N3 Y4 in I4/mmm, tetragonal by PET-OMAD-S (machine-learned potential) => V/N 16.5 Å³ per atom
SrBaCaNSb in Pmmm by vdW-DF2 => G_VRH 32.29 GPa, VRH Young's modulus 77.41 GPa, enthalpy of mixing ΔH_mix from the P4/mmm end members SrCa2NSb and SrBa2NSb 36.66 meV per atom, Poisson's ratio (Voigt–Reuss–Hill average) 0.199, polycrystalline longitudinal elastic wave velocity v_l 4.412 km/s, S-wave velocity of the polycrystalline material 2.706 km/s
Ir3 Pt1 (11-20) surface in R-3m, rhombohedral, 6.8 Å film by r²SCAN => E_vac − E_F 4.94 eV
epsilon-Au3In (001) surface, 10.3 Å film by HSE => calculated VBM–CBM gap 0.00 eV
Ge1 Ni2 P1 Y1 in I4mm, tetragonal by GGA-PBEsol => DOS within ~0.4 eV of E_F 0.516 states/eV per atom
I2 K1 Tl1 in R-3m, rhombohedral, cadmium-on-thallium substitution (Cd_Tl), 1 in 7 by MS-PBEl (remark: doubtful: it includes the strain energy of another functional's geometry) => substitution energy E_sub 1.52 eV
Cu1 Gd1 O2 (11-20) surface in R-3m, rhombohedral, 5.4 Å film by SevenNet-l3i5 (machine-learned potential) => surface formation energy 0.98 J m⁻²
Co6 Ta1 Ti5 in Cmmm, orthorhombic by r²SCAN => V/N 13.5 Å³ per atom
Cu2 Ni5 in C2/m, monoclinic by GGA-PBEsol => V/N 10.6 Å³ per atom
Au1 In2 in Fm-3m, cubic, beryllium-on-indium substitution (Be_In), 1 in 16 by PBEsol+U (remark: doubtful) => DOS within ~0.4 eV of E_F 0.303 states/eV per atom
Mg3 Pd2 Pt1 Y3 in P31m, trigonal, silver-on-magnesium substitution (Ag_Mg), 1 in 9 by r²SCAN => DOS within ~0.4 eV of E_F 0.668 states/eV per atom
Hf3Zr2S8Te2 in P-3m1, Cl substituting for S (site 1 of 4), 1 in 32 by r²SCAN+D3(BJ) => DOS within ~0.4 eV of E_F 0.229 states/eV per atom
Co7Cu in Fm-3m by DFT-LDA => DOS within ~0.4 eV of E_F 1.299 states/eV per atom, spin polarisation near the Fermi level -61.14 %, highest spin magnetic moment among all atomic sites 1.587 Bohr magnetons
K2 O6 Ru1 Sc1 in Fm-3m, cubic, lanthanum-on-scandium substitution (La_Sc), 1 in 4 by r²SCAN+SOC => DOS within ~0.4 eV of E_F 0.415 states/eV per atom
Au1 In1 Sc1 (11-20) surface in P63/mmc, hexagonal, 9.5 Å film by GGA-PBEsol => DOS within ~0.2 eV of E_F 0.722 states/eV per atom
Rb2InGaAs2O in Cm by GGA-PBEsol => G_VRH 19.45 GPa, VRH Young's modulus 48.01 GPa, maximum phonon frequency at Γ (simulation cell) 596.6 cm^-1, enthalpy of mixing ΔH_mix from the C2/m end members Rb2In2As2O and Rb2Ga2As2O 8.003 meV per atom, Poisson's ratio (Voigt–Reuss–Hill average) 0.234, polycrystalline longitudinal elastic wave velocity v_l 3.405 km/s